DFT results

Q: What does r2SCAN + spin-orbit coupling give for monoclinic TlBS3 (P21/c)?
A: The σ/τ (undoped, best-conducting axis, 900 K) is 8.5e-05 ×10¹⁸ per Ω m s, the second-largest eigenvalue of the σ/τ tensor at zero doping and 900 K is 8.2e-05 ×10¹⁸ per Ω m s and the undoped electrical conductivity over relaxation time along the third principal axis at 900 K is 6.8e-05 ×10¹⁸ per Ω m s.

Task: estimate the r2SCAN + spin-orbit coupling result for tetragonal In2GeTe4 (I-4) (remark: The undoped crystal's own electrons and holes change the coefficient by 10 μV/K or more up to 10¹⁸ per cm³ at 600 K and up to 10¹⁹ at 900 K, and the second set's often at heavier doping and lower temperature too. Those values, of which some even have their sign reversed, hang on the gap, and on giving electrons and holes the same relaxation time. r2SCAN usually makes a gap too narrow. HSE06 gives these bands a gap of 0.99 eV).
Answer: relaxation-time-normalized electrical conductivity of the undoped crystal parallel to the a axis at 600 K 0.015 ×10¹⁸ per Ω m s, relaxation-time-normalized electrical conductivity of the undoped crystal parallel to the a axis at 900 K 0.29 ×10¹⁸ per Ω m s, intrinsic c-axis conductivity normalised by the relaxation time τ at 600 K 0.0072 ×10¹⁸ per Ω m s and intrinsic c-axis conductivity normalised by the relaxation time τ at 900 K 0.13 ×10¹⁸ per Ω m s